{"formula": "yttrium orthoaluminate", "sg": "Imma", "xc": "DFT (r2SCAN)", "G [GPa]": 107, "E [GPa]": 274}
{"formula": "In2Ge2Te5", "sg": "R-3m", "xc": "r2SCAN+rVV10", "E_form [eV atom⁻¹]": -0.2}
{"formula": "Cu2VO5", "sg": "Pnnm", "xc": "hybrid DFT (HSE06)", "remark": "the magnetic order is undecided", "total magnetic moment per atom [μB/atom]": 0.0}
{"formula": "Ba2SrSn6", "sg": "P-31m", "xc": "DFT (r2SCAN)", "average volume per atom [Å³ per atom]": 35}
{"formula": "Ac2Ni3O9", "sg": "I23", "xc": "hybrid DFT (HSE06)", "calculated band gap [eV]": 2.2}
{"formula": "CuZn9O10", "sg": "P1", "xc": "r2SCAN+U+rVV10", "average volume per atom [Å³ per atom]": 12}
{"formula": "YVI5", "sg": "C2/m", "xc": "r2SCAN+U+rVV10", "remark": "the magnetic order is undecided", "highest magnetic moment on any atom [μ_B]": 2.72, "saturation magnetisation μ_0M_s [T]": 0.00, "energy change from FM to the most stable non-FM ordering [meV per magnetic atom]": 0.0}
{"formula": "Ca2Mg3CdNiS7", "sg": "R3m", "xc": "DFT (r2SCAN)", "E_hull (compound itself excluded from the hull) [meV/atom]": 71}
{"formula": "CrRuO4", "sg": "I4_1md", "xc": "LAK", "highest magnetic moment on any atom [μ_B]": 2.24, "saturation magnetisation μ_0M_s [T]": 0.00, "modulus of the electron spin polarization P(E_F) [%]": 100, "energy change from FM to the most stable non-FM ordering [meV per magnetic atom]": -108}
{"formula": "ScAsTe", "sg": "Pnma", "xc": "r2SCAN+rVV10", "E_form [eV atom⁻¹]": -1.1}
{"formula": "TcO2", "sg": "P42/mnm", "case": "(201) surface", "xc": "DFT (r2SCAN)", "specific surface energy [J m-2]": 1.9}
{"formula": "ordered Hf0.5Ti0.5Mn2", "sg": "Cmc2_1", "xc": "DFT (r2SCAN)", "average volume per atom [Å³ per atom]": 15}